| Crystal | Space group | System | Functional | Result |
|---|---|---|---|---|
| Pd2S3 | R-3 | - | LAK | electronic density of states near the Fermi level (within about 0.2 eV) 0.354 states/eV per atom |
| Hf1 Te6 Ti1 V1 | P3m1 | - | r²SCAN+D3(BJ) | electronic density of states near the Fermi level (within about 0.2 eV) 0.505 states/eV per atom; spin polarization near E_F 45.77 %; largest on-site spin moment 1.700 Bohr magnetons |
| F6 N1 O2 Pt1 | Cmmm | +1.6% strain applied along the [010] axis | r²SCAN+D3(BJ) | electronic density of states near the Fermi level (within about 0.2 eV) 0.552 states/eV per atom; spin polarization near E_F -94.75 %; largest on-site spin moment 0.478 Bohr magnetons; energy relative to the unstrained structure 0.227 meV/atom; uniaxial normal stress (compression negative) 0.610 GPa |
| Cd1 O2 Zn1 | I41/amd | under 2.5 GPa pressure | DFT-PBEsol | electronic density of states near the Fermi level (within about 0.2 eV) 0.114 states/eV per atom |